Computed values

Q: What does rev-vdW-DF2//r2SCAN+rVV10 give for the etch step (*Si)3SiCl + HF(g) → (*Si)2SiClF + *SiH (HF breaking the Si-Si back bond) on Si(111), with one Cl on each top Si atom (1.15 nm² cell) (remark: r2SCAN+rVV10 missed its lab check on barriers; a higher saddle may lie on the way; other bonds change too)?
A: The activation barrier (from the adsorbed state) is 2.19 eV, the transition-state energy (relative to the separated reactants) is 2.06 eV and the reverse barrier is 1.80 eV.